Computed values

Q: What does r²SCAN+SOC give for a neutral In monovacancy (V_In) in Pd-Au-In compound PdAu2In in P4/mmm, No. 123 (pure-element reservoirs, 32-atom supercell)?
A: The E_f is 1.08 eV.

Q: What does r²SCAN+SOC give for a neutral Pt-on-Cu antisite (Pt_Cu) in Hf-Pt-Cu compound HfPt6Cu in P4/mmm, No. 123 (pure-element reservoirs, 32-atom supercell)?
A: The E_f is 0.64 eV.

Task: estimate the rVV10 result for a neutral Si-on-Te antisite (Si_Te) (site 2 of 2) in Sc8SiAs3Te4 in R-3m, No. 166 (pure-element reservoirs, 32-atom supercell) (remark: doubtful: it includes the strain energy of another functional's geometry).
Answer: E_f 1.25 eV

Q: What does r²SCAN give for a neutral Se-on-S antisite (Se_S) (site 2 of 2) in a sheet of Pt3TeS4Se (pure-element reservoirs, 36-atom supercell)?
A: The E_f is 0.12 eV.

Q: What does HSE06 give for a neutral In monovacancy (V_In) in Sr-Ag-In compound SrAgIn2 in Cmcm, No. 63 (pure-element reservoirs, 32-atom supercell) (remark: doubtful: it includes the strain energy of another functional's geometry)?
A: The E_f is 1.16 eV.

Task: estimate the PBEsol result for a neutral Se vacancy in Cd3S2Se in P63mc (36-atom cell, from the pure elements).
Answer: E_f 2.54 eV

Q: What does PBEsol give for a neutral Nb monovacancy (V_Nb) (site 5 of 6) in WNb6C2N5 in P1, No. 1 (pure-element reservoirs, 28-atom supercell)?
A: The E_f is 5.28 eV.

Task: estimate the r²SCAN+D4 result for a neutral Se monovacancy (V_Se) (site 4 of 5) in beryllium zinc selenide (Be2Zn3Se5) in R3m, No. 160 (pure-element reservoirs, 40-atom supercell).
Answer: E_f 5.44 eV